Calculations on silicon on the gallium site neighboring a gallium monovacancy (SiGa–VGa) in InGaZnO4 (space group P2/m) (Ga and Zn ordered in rows, charge -1, spin 1/2, about C1 symmetry, nucleus: Si with 4 O at 1.60 to 1.68 Å, part of the defect, 5.35 Å from the atom with the most spin) with r²SCAN on HSE06 geometries (remark: this charge is never the stable one) yield a net spin on the atom (in its Voronoi cell) of 0.000 electrons. With r²SCAN+rVV10, we obtain for bis(ethylcyclopentadienyl)ruthenium adsorbed on a full inhibitor layer of pentanenitrile (bound by BuCN → C5H8N* + ½ H2; 2.5 per nm²) on clean (0001) facet of Ru (1.57 nm² surface unit cell) (remark: not checked against measurements) a molecular adsorption energy (negative if bound) of -0.95 eV. Calculations on Ir(111) with an adlayer of O atoms (1.03 nm² surface supercell) with optB88-vdW//rev-vdW-DF2 (remark: the surface itself rearranges) yield a mean formation energy per adsorbate (15.5 per nm², against O2(g)) of -1.17 eV. With ωB97M(2)//PBE0-D3(BJ), we obtain for the gas-phase reaction GaH2Cl → GaH + HCl (remark: not checked against measurements) an activation enthalpy at 298 K (one step) of 233.0 kJ/mol.